Task: estimate the r²SCAN+rVV10 result for a neutral Ta-on-W antisite (next to 1 Mo and 7 Ta) in Ta5W6Mo in No. 71 (simulation box of 24 atoms).
Answer: density of states within about 0.4 eV of the Fermi energy 0.629 states/eV per atom